DFT results

Calculations on Ga substituting for Zn (site 5 of 7) in CdZn7Te8 (space group P3m1) (1 in 21) with r2SCAN yield a computed occupied-unoccupied gap of 0.000 eV.

Calculations on Se_Sb (site 1 of 5) in InGa5AsSb5 (space group P3m1) (1/20 substitution) with BEEF-vdW yield a computed occupied-unoccupied gap of 0.000 eV.

With HISS, we obtain for N substituting for O (next to 1 As and 3 H) in NaH4AsO5 (space group P21/m) (10% N) a computed occupied-unoccupied gap of 3.613 eV, a total spin moment ms of the cell of 1 μB and a highest spin magnetic moment among all atomic sites of 0.595 μB.

With r²SCANh, we obtain for Rh substituting for Fe in LiLa2FeO6 (space group R-3) (1 in 4) (remark: not the ground state) a computed occupied-unoccupied gap of 1.111 eV, a total spin moment ms of the cell of 11 μB and a highest spin magnetic moment among all atomic sites of 2.615 μB.

With HSE06, we obtain for In_i⁰ in In3Ga3As2Sb4 (space group P3m1) (supercell of 36 atoms) a computed occupied-unoccupied gap of 0.000 eV.

Calculations on Zn substituting for Al in Cu2TlAlSe4 (space group I-4) (1 in 4) with PBEsol yield a computed occupied-unoccupied gap of 0.000 eV.

With HSE06, we obtain for Cl_O (5-fold site) in RbLiCrO4 (space group P31c) (1/24 substitution) (remark: doubtful: the cell's symmetry or starting geometry may have kept it from a lower structure) a computed occupied-unoccupied gap of 2.471 eV.

Calculations on Se substituting for S in Pd3AgS4 (space group P42/m) (1 in 16) with HSE06 yield a computed occupied-unoccupied gap of 0.000 eV.

With HSE06, we obtain for N_S (site 2 of 3) in KCeSiS4 (space group P2_1/m) (x_N = 6.25%) a computed occupied-unoccupied gap of 1.770 eV, a total spin moment ms of the cell of 3 μB and a highest spin magnetic moment among all atomic sites of 0.982 μB.

With HSEsol, we obtain for a neutral Ga vacancy (site 3 of 6) in InGa6As6Sb (space group Cm) (42-atom cell) a computed occupied-unoccupied gap of 0.000 eV.

With r2SCAN, we obtain for Va_N⁰ (site 5 of 8) in Ga2AlB5N8 (space group Pm) (supercell of 32 atoms) a computed occupied-unoccupied gap of 0.000 eV.

Calculations on Sb_Te (next to 4 Hg) in Hg4Zn2Se3Te3 (space group Pm) (1/6 substitution) with r2SCAN (remark: doubtful: the moment doesn't fit the electron count, so bands are partly filled on this k-mesh) yield a computed occupied-unoccupied gap of 0.000 eV.

With HSE06, we obtain for Pb_Ti in Ti6Al2O (space group Fm-3m) (1/24 substitution) a computed occupied-unoccupied gap of 0.000 eV.

Calculations on Ru_Ge in ilmenite-type magnesium metagermanate (x_Ru = 25%) with BLYP yield a computed occupied-unoccupied gap of 0.097 eV.

With BLYP+U, we obtain for Mo_Cu in copper(I) tetracyanoborate (CuBC4N4) (space group P-43m) (1/4 substitution) (remark: doubtful: the cell's symmetry or starting geometry may have kept it from a lower structure) a computed occupied-unoccupied gap of 0.000 eV.

Calculations on As_i⁰ in HfZrTiPdNi3As4 (space group P1) (supercell of 33 atoms) with HSE06 yield a computed occupied-unoccupied gap of 0.000 eV.

Calculations on Va_Ge⁰ (site 1 of 4) in ordered Ge0.625Si0.375 (space group Amm2) (supercell of 48 atoms) with LDA yield a computed occupied-unoccupied gap of 0.000 eV.

With DSH, we obtain for Cd_In in delafossite silver indium oxide (space group R-3m) (1/7 substitution) a computed occupied-unoccupied gap of 0.000 eV.

Calculations on Si_Ga (site 3 of 4) in ordered Ga0.875Al0.125Sb (space group Amm2) (1/14 substitution) with r²SCAN+SOC yield a computed occupied-unoccupied gap of 0.000 eV.

With HSE06+D3(BJ), we obtain for Sn_Sb in Bi2Sb2S3 (space group R-3m) (1/8 substitution) a computed occupied-unoccupied gap of 0.000 eV.

Calculations on As_S (site 1 of 4) in hexagonal indium zinc sulfide (space group P-3m1) (1/24 substitution) with rVV10 (remark: doubtful: the moment doesn't fit the electron count, so bands are partly filled on this k-mesh) yield a computed occupied-unoccupied gap of 0.000 eV.

Calculations on ordered Sn0.3125Ge0.3125Si0.375 (space group P3m1) with SG4 yield a computed occupied-unoccupied gap of 0.000 eV.

Calculations on N_O (next to 1 H and 1 P) in ferroelectric RDP (space group Fdd2) (1/16 substitution) with DD-r²SCANH yield a computed occupied-unoccupied gap of 7.102 eV, a total spin moment ms of the cell of 1 μB and a highest spin magnetic moment among all atomic sites of 0.309 μB.

Calculations on a neutral B vacancy in HgB2C8N8 (space group P-3m1) (38-atom cell) with HSE06+D3(BJ) (remark: doubtful: the run may have ended in a false, metastable or unconverged electronic or spin state) yield a computed occupied-unoccupied gap of 1.879 eV.